Within PBE0-D4//rev-vdW-DF2, the sublimation 1/2 Al2(C6H14NO)2(Me)4(s) → AlC8H20NO(g) (C6H14NO has SMILES CNCC(C)(C)C[O-]) (molecular crystal, space group P21/c, Z = 2 in the primitive cell) (remark: the same calculation in rev-vdW-DF2 missed its lab check on differences between like compounds) is found to have a static sublimation energy (no vibrations) of 121.2 kJ/mol and a sublimation enthalpy at 298 K (estimated as the static energy minus 2RT) of 116.3 kJ/mol.